DFT results

[r2SCAN] cubic potassium hexafluorosilicate: lattice constant a = 8.016 Å; vs experiment: a = 8.17 Å (K2PtCl6 type)
[r2SCAN] NbTi₃Si₂Ge₂ (Pmmm): lattice constant a = 3.633 Å, lattice constant b = 4.583 Å, lattice constant c = 7.481 Å